DFT results

Compound; Theory; Remark; log10 of the forward rate coefficient in s⁻¹ at 200 °C; log10 of the forward rate coefficient in s⁻¹ at 300 °C; log10 of the forward rate coefficient in s⁻¹ at 400 °C; 300 °C reverse rate constant per site at unit coverages, log10(k/s⁻¹); log10 of the reaction probability per gas-surface collision at 300 °C
the reaction cyclo[CH2CH2CH2CHCH]* → cyclo[CH2CH2CHCHCH]* + H* on Ir(111); harmonic transition-state theory on r2SCAN+rVV10//rev-vdW-DF2; the same calculation in rev-vdW-DF2 missed its lab check on barriers; 9.3; 10.1; 10.6; 6.4; 0.0
scission of surface-bound HCOOH into surface-bound HCO and OH on Mo(321); harmonic transition-state theory on rev-vdW-DF2; this method missed its lab check on barriers; 10.8; 11.1; 11.4; -5.6; 0.0